Computed values

Compound  Case  Functional  Remark  Result
HI* → H* + I* on CO-precovered Rh(111) (9.9 CO/nm²)  slab cell with a surface area of 1.01 nm²  r²SCAN+rVV10//rev-vdW-DF2  the same calculation in rev-vdW-DF2 missed its lab check on clean surfaces' barriers; the slab's lower magnetic state isn't used  reverse activation barrier from the separately adsorbed products 1.81 eV
near-interface Si vacancy in SiO₂/Si(111)  Si side of interface 2, 3.8 Å in, site bound to 4 Si  HSE06 hybrid DFT  one site in one model; shallow levels aren't counted; the defect moves or rebonds away from this site; a nearby site is lower; a lower state of another sort isn't counted; includes a wider rearrangement of the stack  stable charge with the Fermi level at the VBM of Si 2 e; stable charge with the Fermi level at the CBM of Si 0.00 e